monoclinic KSbO2 (space group C2/c) | DFT-HSE06 | optical dielectric constant: 3.29 | min. optical phonon freq. (Γ point): 59 cm^-1 | highest optical phonon frequency for q → 0 including the nonanalytic term: 675 cm^-1
Rb3TbF6 (space group P21/c) | DFT-r2SCAN | optical dielectric constant: 2.00 | min. optical phonon freq. (Γ point): 29 cm^-1 | highest optical phonon frequency for q → 0 including the nonanalytic term: 467 cm^-1 | mean polar phonon frequency: 61 cm^-1
Pb2SnF6 (space group P2/c) | DFT-r2SCAN | optical dielectric constant: 3.34 | min. optical phonon freq. (Γ point): 23 cm^-1 | highest optical phonon frequency for q → 0 including the nonanalytic term: 441 cm^-1
tetragonal CsCuMgS2 (space group I-4m2) | DFT-r2SCAN | optical dielectric constant: 4.52 | min. optical phonon freq.: 60 cm^-1 | highest optical phonon frequency for q → 0 including the nonanalytic term: 391 cm^-1 | vibrational frequency of copper moving in phase with its own copies: 97 cm^-1
NaAsF6 (space group P312) | DFT-r2SCAN | optical dielectric constant: 1.86 | min. optical phonon freq. (Γ point): 71 cm^-1 | highest optical phonon frequency for q → 0 including the nonanalytic term: 746 cm^-1
KBa2Nb3O10 (space group Cmcm) | DFT-r2SCAN | optical dielectric constant: 4.29 | min. optical phonon freq.: 46 cm^-1 | highest optical phonon frequency for q → 0 including the nonanalytic term: 951 cm^-1
BaZnB2O5 (space group C2) | DFT-r2SCAN | optical dielectric constant: 2.91
orthorhombic K2Li(SCN)3 (space group Pna21) | DFT-r2SCAN | optical dielectric constant: 2.68 | min. optical phonon freq. (Γ point): 43 cm^-1 | highest optical phonon frequency for q → 0 including the nonanalytic term: 2126 cm^-1 | mean polar phonon frequency: 109 cm^-1